Calculated properties

According to GGA-PBEsol, Ti2Mo2Rh (space group I4/mmm) has an electronic DOS in a window of about ±0.4 eV centered on the Fermi energy of 0.539 states/eV per atom.

At the r²SCAN level, a Na_Cd center (site 3 of 3) in CuCd6InO8 (space group P-42m) (1 of 12 replaced) shows a substitutional energy of -0.63 eV.